Calculated properties

Formula  Case  Theory  Remark  Mean length of the stretching bonds [Å]  Cartesian force constant between the bond's two atoms (along the bond) [eV/Å²]
β-Si3N4(10-10) with 4.5 NH2/nm² and 4.5 NH/nm²  band of the antisymmetric Hf-N stretch of N bonded to two C and Hf (mixed with the rock of CH3 bonded to N; one mode per cell) at the reacting site after the step N-H* + Hf(NMe2)4 → N-Hf(NMe2)3* + HNMe2, 1.3 nm² cell  r2SCAN+rVV10  the product may have lower forms  2.078  13.8
(-111) facet of monoclinic HfO2 hydroxylated to 2.3 terminal and 2.3 bridging OH sites per nm²  band of the Hf-F stretch of F bonded to Hf and Mo (one mode per cell) at the reacting site after the step O-MoF5* + H2O → O-MoF4(OH)* + HF (earlier: MoF6 binds at O-H and loses F as HF), 1.3 nm² cell  r2SCAN+rVV10  other bonds also changed, which the equation doesn't show; the product may have lower forms  2.134  6.0